Calculated properties

At the HSE06 ΔSCF level, a Hf atom (bonded to 6 O at 1.96 to 2.82 Å and 1 H at 1.98 Å; bonded to the added H; 1.3 Å into the orthorhombic Hf0.5Zr0.5O2 from the interface) at an O vacancy with added H (charge +1; 0.4 Å into the orthorhombic Hf0.5Zr0.5O2 from the interface) in a stack of o-Hf0.5Zr0.5O2(100)/a-SiO2 heterostructure (remark: atoms' shifts narrowly missed their lab check; one small model of the interface; the alloy is an ordered stand-in; includes a wider rearrangement of the stack; the frozen core made Hf's shifts 21% too large in test molecules) shows a core-level Hf 4f binding-energy shift (relative to the same atom without the defect) of 0.08 eV.

At the HSE06 ΔSCF level, a Hf atom (bonded to 6 O at 2.04 to 2.17 Å; 2.1 Å from the defect's centre; 1.6 Å into the monoclinic HfO2 from the interface) at an O vacancy (charge +2; 0.7 Å into the monoclinic HfO2 from the interface) in a stack of m-HfO2(001) on a-SiO2 (remark: atoms' shifts narrowly missed their lab check; one small model of the interface; the frozen core made Hf's shifts 21% too large in test molecules) shows a core-level Hf 4f binding-energy shift (relative to the mean line inside the monoclinic HfO2 without the defect) of 1.12 eV.

According to r2SCAN ΔSCF on HSE06+D3(BJ) geometries, a Hf atom (bonded to 6 O at 2.04 to 2.29 Å; 3.4 Å from the defect's centre; 5.1 Å into the amorphous HfO2 from the interface) at interstitial H (charge +1; 6.7 Å into the amorphous HfO2 from the interface) in a stack of a-HfO2 on monolayer WSe2 (remark: atoms' shifts narrowly missed their lab check; one small model of the interface; includes a wider rearrangement of the stack; the frozen core made Hf's shifts 21% too large in test molecules) has a core-level Hf 4f binding-energy shift (relative to the same atom without the defect) of 0.14 eV.

At the r2SCAN ΔSCF on HSE06+D3(BJ) geometries level, a Hf atom (bonded to 7 O at 2.01 to 2.39 Å; 2.9 Å from the defect's centre; 2.5 Å into the amorphous HfO2 from the interface) at interstitial H (charge +1; 0.5 Å into the amorphous HfO2 from the interface) in a stack of amorphous HfO2 on monolayer WS2 (remark: atoms' shifts narrowly missed their lab check; one small model of the interface; the frozen core made Hf's shifts 21% too large in test molecules) shows a core-level Hf 4f binding-energy shift (relative to the mean line inside the amorphous HfO2 without the defect) of 0.44 eV.

According to r2SCAN ΔSCF, a carbon–niobium defect pair (C(O)–Nb(Hf)) in monoclinic hafnia (charge -1, on the O site with 4 Hf at 2.14 to 2.25 Å, atom: Hf with 6 O at 2.05 to 2.27 Å and 1 C at 2.20 Å, 2.2 Å from the defect) (remark: such values missed their lab check, which had only other elements; the frozen core may make Hf's shifts 10 to 20% too large) has a core-level Hf 4f binding-energy shift (relative to the perfect crystal) of -0.86 eV, an initial-state part of the Hf 4f shift (relative to the perfect crystal) of -0.59 eV and a final-state (screening) part of the Hf 4f shift (relative to the perfect crystal) of -0.27 eV.

At the PBEsol ΔSCF on HSE06 geometries level, a Hf atom (bonded to 5 O at 1.98 to 2.29 Å; 2.1 Å from the defect's centre; 1.2 Å into the amorphous HfO2 from the SiO2/HfO2 interface nearest the channel's upper face) at an O vacancy (charge 0; 2.7 Å into the amorphous HfO2 from the SiO2/HfO2 interface nearest the channel's upper face) in a stack of HfO2/SiO2 on Si(001) (remark: atoms' shifts narrowly missed their lab check; one small model of the interface; without the defect, a final state kept from drawing electrons into an empty level; a final state kept from drawing electrons into an empty level; the frozen core made Hf's shifts 21% too large in test molecules) shows a core-level Hf 4f binding-energy shift (relative to the same atom without the defect) of -0.54 eV, an initial-state part of the Hf 4f shift (relative to the same atom without the defect) of -0.04 eV and a final-state (screening) part of the Hf 4f shift (relative to the same atom without the defect) of -0.50 eV.

According to r2SCAN ΔSCF on HSE06 geometries, a Hf atom (bonded to 6 O at 2.04 to 2.22 Å; 5.2 Å from the defect's centre; at the interface) at an O vacancy with added N (charge +4; spin moment 1 μB; at the interface) in a stack of a-HfO2-coated a-InGa3Zn2O8 (remark: atoms' shifts narrowly missed their lab check; one small model of the interface; the mean of any spin-split line; includes a wider rearrangement of the stack; atoms move off their sites; the frozen core made Hf's shifts 21% too large in test molecules) has a core-level Hf 4f binding-energy shift (relative to the mean line inside the amorphous HfO2 without the defect) of 0.43 eV.

At the r2SCAN ΔSCF on HSE06 geometries level, a Hf atom (bonded to 8 O at 1.99 to 2.49 Å; 2.0 Å from the defect's centre; 5.3 Å into the amorphous HfO2 from the interface) at an O vacancy (charge +2; 3.7 Å into the amorphous HfO2 from the interface) in a stack of a-HfO2-coated a-InGaZnO4 (remark: atoms' shifts narrowly missed their lab check; one small model of the interface; includes a wider rearrangement of the stack; the frozen core made Hf's shifts 21% too large in test molecules) shows a core-level Hf 4f binding-energy shift (relative to the mean line inside the amorphous HfO2 without the defect) of 0.46 eV.

According to PBEsol ΔSCF on r2SCAN geometries, a hafnium–vacancy defect pair (Hf(Al)–v(O)) in α-aluminum oxide (charge -3, atom: Hf with 5 O at 2.10 to 2.35 Å and 3 Al at 2.51 to 2.56 Å, part of the defect) (remark: such values missed their lab check, which had only other elements; the frozen core may make Hf's shifts 10 to 20% too large) has a core-level Hf 4f binding-energy shift (relative to Hf on Al's site at charge +1) of -5.69 eV.